First-principles data

We ran r2SCAN on V4Al6O15 (space group P1) and found that its calculated gap between filled and empty bands at the mesh's k-points, which can be wider than the band gap (0 if under 0.1 eV) is 0.74 eV. When BiFe₂Sb₂O₇ (space group P2₁, #4) is calculated with PBE+U, the calculated gap between filled and empty bands at the mesh's k-points, which can be wider than the band gap (0 if under 0.1 eV) is 1.55 eV. When Ba3Mn4Pt4 (space group Cmcm) is calculated with PBE, the calculated gap between filled and empty bands at the mesh's k-points, which can be wider than the band gap (0 if under 0.1 eV) is 0.00 eV. When Mn₂NdP₂ (space group C2, #5) is calculated with PBE (remark: 4f levels left out), the calculated gap between filled and empty bands at the mesh's k-points, which can be wider than the band gap (0 if under 0.1 eV) is 0.00 eV. When Ba3Ir2NiO9 (space group P63/mmc) is calculated with PBE+U, the calculated gap between filled and empty bands at the mesh's k-points, which can be wider than the band gap (0 if under 0.1 eV) is 0.00 eV. We ran r2SCAN on Co₂Ag₂Ge₂O₇ (space group Ama2, #40) and found that its calculated gap between filled and empty bands at the mesh's k-points, which can be wider than the band gap (0 if under 0.1 eV) is 0.44 eV. We ran r2SCAN on SrLaCrO4 (space group P212121) and found that its calculated gap between filled and empty bands at the mesh's k-points, which can be wider than the band gap (0 if under 0.1 eV) is 1.68 eV. We ran PBE+U on GdCoSn (space group Pnma) and found that its calculated gap between filled and empty bands at the mesh's k-points, which can be wider than the band gap (0 if under 0.1 eV) is 0.00 eV. When Fe₁₂Pr₂P₇ (space group P6̄, #174) is calculated with PBE (remark: 4f levels left out), the calculated gap between filled and empty bands at the mesh's k-points, which can be wider than the band gap (0 if under 0.1 eV) is 0.00 eV. We ran PBE+U on CrTl₂RbO₃ (space group Pnma, #62) and found that its calculated gap between filled and empty bands at the mesh's k-points, which can be wider than the band gap (0 if under 0.1 eV) is 0.00 eV. We ran r2SCAN on Mn₃Dy₂Sb₃O₁₄ (space group C2/m, #12) (remark: 4f levels left out) and found that its calculated gap between filled and empty bands at the mesh's k-points, which can be wider than the band gap (0 if under 0.1 eV) is 0.50 eV. When orthorhombic Ni₃As₂O₈ is calculated with r2SCAN, the calculated gap between filled and empty bands at the mesh's k-points, which can be wider than the band gap (0 if under 0.1 eV) is 2.27 eV. When Mn₄YBa₂O₈ (space group Cmmm, #65) is calculated with PBE+U, the calculated gap between filled and empty bands at the mesh's k-points, which can be wider than the band gap (0 if under 0.1 eV) is 0.00 eV. When ScAgCoF6 (space group P321) is calculated with PBE+U, the calculated gap between filled and empty bands at the mesh's k-points, which can be wider than the band gap (0 if under 0.1 eV) is 2.79 eV. When V₂In₂Rb₂O₇ (space group P3̄1m, #162) is calculated with PBE+U, the calculated gap between filled and empty bands at the mesh's k-points, which can be wider than the band gap (0 if under 0.1 eV) is 0.94 eV. When Co₃RhO₆ (space group Pc, #7) is calculated with PBE+U, the calculated gap between filled and empty bands at the mesh's k-points, which can be wider than the band gap (0 if under 0.1 eV) is 0.00 eV.